Simulation summary

- t-ZrO2 (112) slab in vacuum (P42/nmc, 8 cation layers), hkl in the 3.6 × 3.6 × 5.2 Å cell setting, 4 H2O/37 Å² adsorbed on each face: one-shot HSE06 on r2SCAN+rVV10 orbitals and geometries (remark: the same calculation in r2SCAN+rVV10 missed its lab check; it may have no barrier to the lower form; only metastable) surface energy (mean of both faces, relative to the crystal and free H2O at 0 K) -0.39 J/m2, ΔE per adsorbed H2O with respect to the clean film (negative when adsorption is favored) -1.153 eV
- free-standing (100) slab of polar orthorhombic (Pca21) HfO2 with 4 cation layers, P ∥ c, 2 H2O(ads) per face, 25 Å² cell: HSE06 on r2SCAN+rVV10 geometries (remark: the same calculation in r2SCAN+rVV10 missed its lab check) surface energy (mean of both faces, relative to the crystal and free H2O at 0 K) 0.03 J/m2, ΔE per adsorbed H2O with respect to the clean film (negative when adsorption is favored) -1.141 eV